First-principles data

crystal	case	theory	remark	result
interstitial F at the coincidence interface of Al3Sc(111) with Si-terminated 3C-SiC(111)	most stable interstitial site, one solute atom per 1.16 nm², matched at 4:13 surface cells, rotated by 13.9°, SiC strained by 4.1% and 4.1%	DFT-r2SCAN	not checked against measurements; an idealized interface, with no sites tried inside the SiC	E_segr vs interstitial solute in bulk Al3Sc (<0 = bound) -1.10 eV
interfacial carbon interstitial in coincidence-matched Al3Sc(111)/TiN(111) with the TiN slab terminated by N	one solute atom per 0.87 nm², matched at 1:4 surface cells, rotated by 0°, TiN strained by -3.4% and -3.4%	DFT-r2SCAN	not checked against measurements; an idealized interface, with no sites tried inside the TiN	E_seg at the most stable site, relative to a bulk Al3Sc interstitial site (negative = bound) -0.12 eV